Within rev-vdW-DF2, BC/Mo(110) is found to have a closest B(ads)–Mo(surf) contact of 2.15 angstrom, a closest C(ads)–Mo(surf) contact of 2.03 angstrom and an adsorbate B–C bond length of 1.47 angstrom.
Within HSE06 on r2SCAN+rVV10 geometries, Pca2_1 HfO2:(La,Sc) with 3.12% La and 3.12% Sc on the cation sublattice and 1.56% charge-compensating V_O on the O sublattice (stress-free boundary conditions, one quasirandom Hf30LaScO63 simulation cell, whole-cell polarization switching that swaps polar and spacer layers) (remark: another path to the same state is lower) is found to have a calculated bandgap energy (at the transition state) of 5.14 eV.
The band of the O-H stretch of OH bonded to two Hf (the highest in wavenumber of 3 such; one mode per cell) on amorphous HfO2 surface with 6.7 OH groups per nm² (A_cell = 1.2 nm²) was studied in rev-vdW-DF2 (remark: one small patch, and a learned potential made the glass), where its average bond length for the stretching mode equals 0.969 angstrom.
B on O's site in cubic Sc2O3 (Ia-3) was studied in r²SCAN, where its number of unpaired spins in charge state +5 equals 0.0, its number of unpaired spins in charge state +3 equals 0.0, its number of unpaired spins in charge state +2 equals 1, its number of unpaired spins in charge state +1 equals 0.0, its number of unpaired spins in charge state 0 equals 1 and its number of unpaired spins in charge state -1 equals 0.0.
Within PBEsol, the band of the antisymmetric Si-H stretch of SiH3 bonded to Si (one mode per cell) at the reacting site after the step Si2H6(g) → Si2H5* + H* (at two bonded surface atoms (bare Si and bare Si)) on otherwise H-covered Si(110) (1.3 nm² cell) (remark: not checked against measurements; the product may have lower forms) is found to have an absolute IR intensity A per cell (E-field perpendicular to the surface) of 0.3 km/mol.
Within PBEsol, diffusion of the Si self-interstitial along the (011) twin boundary in MnP-type NiSi (remark: not checked against measurements; the defect's lowest form includes an antisite, and might come apart) is found to have a migration barrier along [100] of 0.88 eV, a migration barrier along [01-1] of 0.88 eV, a minimum migration barrier over directions, relative to the bulk value of -0.25 eV and a migration barrier in the easiest direction minus the bulk's, plus the segregation energy of -0.75 eV.
Within r2SCAN+rVV10, the reaction O-H* + (O)2AlEt* → (O)3Al* + C2H6 (later ligand exchange; following O-H* + AlEt3 → O-AlEt2* + C2H6 and then O-H* + O-AlEt2* → (O)2AlEt* + C2H6; the grafted Al is bonded to one Al, two O and one OH of the surface) on hydroxylated α-Al2O3(0001) with 15.3 bridging OH/nm² (lateral cell area of 1.37 nm²) (remark: this method missed its lab check on barriers) is found to have an activation energy barrier (E_a) of 1.91 eV.
Within optB88-vdW//rev-vdW-DF2, HBr adsorbed on Si-terminated ZrSi2(021) (axes c < a < b) (remark: the same calculation in rev-vdW-DF2 missed its lab check on binding energies; some starts fell apart, so it may be short-lived) is found to have a harmonic Gibbs free energy of adsorption at 10 Pa and 200 °C of 0.71 eV, a harmonic Gibbs free energy of adsorption at 10 Pa and 300 °C of 0.92 eV and a harmonic Gibbs free energy of adsorption at 10 Pa and 400 °C of 1.13 eV.
Td-NbIrTe4 (relaxed using the r2SCAN functional, a the shortest axis and c the longest) was studied in LAK + Boltzmann transport with a constant relaxation time (remark: the same calculation in r2SCAN missed its lab check on Hall coefficients for a constant mean free path; without dispersion, so weakly bound layers or chains may lie too far apart; its Fermi surface is small, so slight doping could change this greatly; so anisotropic that a polycrystal's value can lie far from the mean), where its ordinary R_H (B ∥ a, B → 0, 295 K) equals 421 ×10⁻¹⁰ m³/C, its initial slope dρ_H/dB of the ordinary Hall resistivity for B ∥ b at 295 K (negative if electron-like) equals 124 ×10⁻¹⁰ m³/C, its normal Hall coefficient at 295 K in a weak magnetic field parallel to c (negative for n-type conduction) equals -181 ×10⁻¹⁰ m³/C and its ordinary ⟨R_H⟩ (295 K, B → 0, orientation average) equals 121 ×10⁻¹⁰ m³/C.
Within r²SCAN, tetragonal (P42/nmc) ZrO2 with Y on 6.25% of the cation sites and compensating vacancies on 1.56% of the O sites (clamped to the polar phase's (001) plane at -1% biaxial strain, in its own lowest orientation, one quasi-random Zr30Y2O63 cell) (remark: not checked against measurements) is found to have an ε_∞ (mean) of 4.99.
B at the Ir(111)/α-Al2O3(0001) coincidence interface with Al-terminated α-Al2O3 (one impurity atom per 0.77 nm², near-coincidence match of 3:1 surface cells, in-plane rotation 30°, misfit accommodated by straining Al2O3 -1.1% and -1.1%) was studied in r²SCAN (remark: not checked against measurements; an idealized interface, with no sites tried inside the Al2O3; the cell's two interfaces act on each other across the thin layer), where its free surface segregation energy, bulk Ir interstitial site → Ir fracture surface (negative when surface-bound) equals -1.39 eV.
A Si atom (in C2H7NSi; bonded to H and N, and to 2 Ru and Al of the surface) of reacted SiH3(NMe2) (split into C2H7NSi (on Al and Ru) and 2 × H (on Ru)) on clean (110) surface of RuAl (adsorbate coverage of 1.00 per nm²) was studied in r2SCAN on r2SCAN+rVV10 geometries (remark: other products may be lower), where its ground-state Bader charge of Si equals 1.66 e, its Bader charge of Si with the core hole (hole charge included) equals 0.66 e and its screening electrons gained by the adsorbate with the core hole (Bader count, which overstates charge transfer) equals 1.52.